| compound | symmetry | theory | result |
|---|---|---|---|
| Bi2 Mg2 Sr1 | P3̄m1 | r²SCAN+rVV10 | magnitude of e²qQ/h at the Mg site 0.280 MHz; highest Mg NQR frequency 0.084 MHz; V_zz(Bi) 1.77 ×10²¹ V/m²; electric field gradient asymmetry η at the bismuth nucleus 0.00; magnitude of e²qQ/h at the Bi site 18.0 MHz; highest Bi NQR frequency 3.00 MHz |
| Ra4Fe2S4I5 | I4/m | r²SCAN+rVV10 | magnitude of e²qQ/h at the S site 7.90 MHz; highest S NQR frequency 3.96 MHz |
| Au2 La6 N1 O1 | P2₁/c | r²SCAN+rVV10 | magnitude of e²qQ/h at the N site 0.227 MHz; highest N NQR frequency 0.225 MHz |
| Fe4 Ge1 Mn2 Si1 | R3̄m | r2SCAN meta-GGA | magnitude of e²qQ/h at the Ge site 5.09 MHz; highest Ge NQR frequency 0.776 MHz; V_zz(Si) 0.81 ×10²¹ V/m²; electric field gradient asymmetry η at the silicon nucleus 0.07 |